Computed values

We ran DFT-HSE06 on Hg3ZnTe4 (No. 6) (uniaxially strained by -1.2% along [100]) and found that its calculated band gap is 0.45 eV.

When Ba2MgAl2As4 (No. 12) is calculated with DFT-r2SCAN (remark: without LO-TO splitting), the top optical phonon is 388 cm-1.

When TaVSi2As2 (P4mm) is calculated with DFT-PBEsol, the elastic constant C33 is 340.5 GPa, the elastic constant C44 is 94.10 GPa, the Poisson's ratio (Hill average) is 0.226, the longitudinal speed of sound in a polycrystal is 6.228 km/s, the transverse speed of sound in a polycrystal is 3.704 km/s and the elastic Debye temperature is 496.1 K.

We ran evGW0@PBEsol on Ga4BAs3Sb2 (Cm) and found that its calculated smallest direct gap is 1.123 eV.

When Fr2NaGaCl5F (I4mm) (+3.6% shear strain between [110] and [001]) is calculated with DFT-PBEsol, the lowest optical phonon at the zone centre (negative if imaginary) is 22.75 cm⁻¹, the mean electronic relative permittivity is 3.075 and the long-wavelength refractive index (mean over directions) is 1.754.

When SrYCuSe3 (No. 63) is calculated with DFT-HSE06, the calculated smallest direct gap is 2.187 eV.

When MgCdZn2Te4 (Amm2) is calculated with DFT-r2SCAN, the volume is 33.1 Å³/atom.

When BaMgPd2Zn2 (No. 164) is calculated with GAM, the volume is 23.1 Å³/atom.